DFT results

r²SCAN gives the (010) surface of CuGeAsS (space group Pmn21) a surface energy per unit area of 0.4 J/m^2. r²SCAN gives the (10-10) surface plane of Hf2AlN MAX phase a surface energy per unit area of 1.7 J/m^2. r²SCAN predicts that the (103) surface of Mg2HgZnS4 (space group I-42m) has a surface energy per unit area of 0.7 J/m^2. r²SCAN predicts that the (10-11) surface of HfZr3 (space group P63/mmc) has a surface energy per unit area of 1.9 J/m^2.